SnZn4AuCuLa2Ge [Amm2]
functional: DFT-r2SCAN
mean distance from Sn to its 5 nearest neighbours: 2.752 Å